compound	symmetry	case	method	remark	result
TiSnO4	I4_1md, No. 109	-	PET-MAD-S 1.6 (machine-learned potential)	-	V/N 11.3 Å^3/atom
InAl2GaAsSb3	Pm, No. 6	-	HSE06	-	enthalpy of formation -0.30 eV per atom
Zn2Y2Cu2As3P	Cm, No. 8	(001) plane strained biaxially by +2%, remaining dimensions unchanged	r2SCAN	-	avg. NN distance r_NN 2.554 Å; minimum distance from Y to its nearest neighbors 2.868 Å; maximum distance from Y to its first-shell neighbors 3.569 Å
hexagonal close-packed Ni	-	shear strain of +1.5% between the [1-100] and [11-20] directions	PBEsol	-	wavenumber of the lowest-lying optical phonon at the Brillouin zone centre (negative if imaginary) 141.0 cm-1
CsRb3H4Se4	P1, No. 1	-	r2SCAN	-	lattice parameter a 7.252 Å; unit-cell edge length b 7.253 Å; c 7.785 Å; density 3.193 g/cm³; avg. NN distance r_NN 2.035 Å; minimum distance from Rb to its nearest neighbors 3.086 Å
Ni5AgSn2	Amm2, No. 38	-	PBEsol	-	bulk modulus B 172 GPa
Bi2Se2IBr	Pm, No. 6	+2.4% [001] uniaxial strain, lateral dimensions fixed	rVV10	without LO-TO splitting	highest Γ-point phonon frequency 163 cm-1
H2InBr5	P1	-	rVV10	-	largest normal-mode wavenumber at the simulation cell's Brillouin-zone center 2219 cm-1
half-Heusler MgPtSn	-	-	PBEsol+SOC	-	wavenumber of the lowest-lying optical phonon at the Brillouin zone centre (negative if imaginary) 146.4 cm-1
Ba2ICl3	Cm, No. 8	-	LDA	doubtful: it includes the strain energy of another functional's geometry	enthalpy of formation -2.57 eV per atom
Cs4Br3I	Cmmm, No. 65	-	LC-ωPBE	-	bulk modulus B 10 GPa
Lu2ScZrP4	P2/m, No. 10	-	PET-OMAD-S (machine-learned potential)	-	G_VRH 52.93 GPa; VRH-averaged elastic modulus E 134.4 GPa; polycrystalline Poisson's ratio ν (Hill average) 0.269; aggregate compressional wave velocity V_P 5.013 km/s; polycrystalline transverse sound velocity 2.817 km/s; Θ_D (elastic) 349.8 K